DFT results

initially bare monoclinic HfO2(-111), then modified (O replaced by S: 5.3 per nm²), recoil ejection of HfS3 from the surface, kick along the outward normal to the group HfS3 as a whole with ligands that it shared with its neighbours, which has 3 Hf-O and 5 S-Hf bonds to the surface and whose Hf lies 1.44 Å below the highest atom, 1.31 nm² cell at 0 K by r2SCAN molecular dynamics (remark: not checked against measurements; may be off, as the trajectory didn't conserve energy well; the threshold for a recoil of one of its atoms alone could be quite different) -> threshold recoil energy at which the Hf leaves as HfS₂ 16.8 eV
α-quartz silicon(IV) oxide (P3₂21), Ge_Si-N_O associate, ground-state configuration in each charge state by DD-r2SCAN (remark: not checked against measurements) -> lowest of the three principal elastic dipole components, charge -1, Fermi level pinned to the VBM (positive = lattice dilation) -0.5 eV, elastic dipole P_mid (intermediate eigenvalue, positive for outward expansion of the crystal), charge -1, EF = VBM 0.5 eV, highest principal component of the elastic dipole tensor, P_max (charge state -1, Fermi level at the valence band maximum, positive for expansion of the host) 5.0 eV